We ran PBEsol on the band of the bend of OH bonded to two Al (the 3rd highest in wavenumber of 4 such; 2 modes per cell) at the reacting site before the step Ru(chd)(CO)3 → Ru(chd)(CO)2* + CO (chd = 1,3-cyclohexadiene) on hydroxylated α-Al₂O₃(0001) (15.3 bridging OH/nm²) (in-plane cell area of 1.4 nm²) (remark: not checked against measurements; less sure, as it couples to atoms that were held) and found that its infrared intensity per cell for polarization perpendicular to the surface is 4.7 km/mol.

When Sb on the N site in wurtzite AlN (charge -1, spin 1/2, about Cs symmetry, nucleus: Sb with 4 Al at 2.36 to 2.41 Å, part of the defect, 2.41 Å from the atom with the most spin) is calculated with DD-PBE0 on HSE06 geometries (remark: the sign means little, as η is near 1), the CQ(¹²¹Sb) is -60.3 MHz.

We ran HSE06 on Tc on In's site in bixbyite In2O3 [Ia-3] (charge +2, spin 1, on the In site with 6 O at a mean 2.19 Å, about C2 symmetry, nucleus: In with 6 O at 2.10 to 2.32 Å, 3.87 Å from the atom with the most spin, mean of 2 alike) and found that its NQCC of ¹¹⁵In is -172 MHz, its nuclear quadrupole coupling asymmetry η is 0.68, its N↑ − N↓ in the atom's Voronoi cell is 0.001 electrons and its s-orbital spin population in the atom's PAW sphere is 0.001 electrons.

We ran RPBE//r2SCAN+rVV10 on the reaction H2O(g) → O(surface) + H2(g) on bare Au(111) following oxygen adsorption, 20.6 × 10¹⁴ cm⁻² O added (surface area of 0.87 nm² per cell) (remark: r2SCAN+rVV10 missed its lab check; a rebuilt layer, which a real surface needn't reach) and found that its ΔEr averaged over coverage from 0 to this value is 2.61 eV.

When gaseous SiCl(NMe2)3 (name: chlorotris(dimethylamino)silane) is calculated with binary-encounter-Bethe (BEB) theory on G0W0 levels//ωB97X-D3(BJ) (remark: not checked against measurements), the electron-impact TICS at 70 eV is 32.3 Å², the electron-impact TICS at 100 eV is 31.3 Å², the electron-impact TICS at 200 eV is 24.6 Å², the electron-impact TICS at 500 eV is 14.3 Å² and the electron-impact TICS at 1000 eV is 8.61 Å².

We ran LDA on wurtzite AlN with Y on 16.7% of the cation sites, with the dopants filling whole columns along c (stress-free, Al40Y8N48 cell, lowest unconstrained path found for polarization reversal in 48 formula units) (remark: not checked against measurements) and found that its ferroelectric switching barrier is 77.2 meV per formula unit.

We ran r2SCAN+rVV10 on the band of the umbrella of CH3 bonded to Si (3 modes per cell) at the reacting site after the step SiMe3(NMe2) → SiMe3* + NMe2* on bare GaAs(110) (in-plane cell area of 1.4 nm²) (remark: the product may have lower forms) and found that its harmonic vibrational frequency of the band's lowest mode is 1235 cm^-1, its upper end of the band's harmonic frequency range is 1260 cm^-1, its harmonic vibrational wavenumber for light polarised along the surface normal is 1248 cm^-1 and its ω_harm (E ∥ surface) is 1240 cm^-1.

When the gas-phase adduct of RhCl₃ with Si₂Cl₆ preceding the silylation step that forms Rh(SiCl₃)Cl₂ and SiCl₄ (in the singlet electronic state) is calculated with ωB97X-D3(BJ), the Rh–Cl distance for the extra bond between the two reactants is 2.51 Å, the MBO of the extra Rh–Cl bond between the two reactants is 0.38 and the Σq_Hirshfeld (atoms of reactant 1) is -0.25 e.